First-principles data

| compound | symmetry | theory | E$_{exfol}$ [meV/Å^2] | per-atom exfoliation energy [meV per atom] | E$_{exf}$ (lower-energy stacking) [meV/Å^2] |
|---|---|---|---|---|---|
| UIrS$_4$ | #10 | r2SCAN+rVV10 | 19.9 | 72 | 20.3 |